According to r²SCAN, a Zn atom (bonded to 4 O; 3.29 Å from the defect) at interstitial H (charge +1; as a hydroxyl; nearest metals Ga at 2.3 Å, In at 2.8 Å, In at 2.9 Å, In at 3.2 Å and In at 3.3 Å) in low-density non-crystalline InGaZnO4 (mass density 5.53 g/cm³) (remark: such values missed their lab check; a learned potential made the glass) has a ⁶⁷Zn quadrupole coupling C_Q (eQV_zz/h) of -22.9 MHz and an EFG tensor asymmetry of 0.85.

According to HSE06-D3(BJ)//r2SCAN+rVV10, the reaction O-H* + NbCl5 → O-NbCl4* + HCl (first ligand exchange) on α-cristobalite SiO2(101) at a hydroxyl coverage of 4.9 nm⁻² (one OH per silanol Si) (cell area 1.63 nm²) (remark: not checked against measurements) has a reactant adsorption energy (negative if bound) of -1.12 eV, a reaction energy from separated reactants to separated products of -0.69 eV, a ΔE from infinitely separated reactants to infinitely separated products for the best of the sites tested of -0.60 eV, a net energy change for adsorption plus surface reaction, starting from separated reactants and excluding product desorption of -1.05 eV and a desorption energy E_des of the gaseous product of 0.36 eV.

According to rev-vdW-DF2, the CH3C(C)CH3 adsorbate on Ru(10-11) has a shortest C-Ru distance (adsorbate C, surface Ru) of 2.13 Å and a longest C-C bond length in the adsorbate of 1.51 Å.